Si(111), with one H on each top Si atom, etch step (*Si)3SiH + I(g) → (*Si)3Si• + HI(g) (I• taking H), 1.15 nm² cell | HSE06-D3(BJ)//r²SCAN+rVV10 (remark: this method missed its lab check on barriers; semilocal DFT tends to lower or remove radicals' barriers; the saddle may be that of another motion) | forward barrier from the adsorbed state: 0.31 eV | largest forward energy span between any two states of the reaction profile, including desorption: 0.58 eV
amorphous SiO2 with 4.1 OH per nm², reaction O-H* + O-SiH2(NHtBu)* → (O)2SiH2* + tBuNH2 (later ligand exchange; following O-H* + SiH2(NHtBu)2 → O-SiH2(NHtBu)* + tBuNH2; the grafted Si is bonded to one O of the surface), 1.45 nm² cell | ωB97M-V//r²SCAN+rVV10 (remark: r2SCAN+rVV10 missed its lab check on barriers; may be largely strain; one patch of a glass that a learned potential made) | activation barrier relative to the start of the reaction pathway: 0.50 eV | barrier for the back reaction of the adsorbed products: 0.44 eV | maximum uphill energy along the full pathway through desorption, from any state to any later one: 0.82 eV
otherwise hydrogen-terminated Si(110) surface, reaction CH3* + H* → CH4(g) (recombinative desorption) at two bonded surface atoms (Si-CH3 and Ge-H), 1.25 nm² supercell | r²SCAN+rVV10 (remark: this method missed its lab check on barriers; a higher saddle may lie on the way) | energy barrier: 2.62 eV | barrier for the back reaction of the adsorbed products: 1.25 eV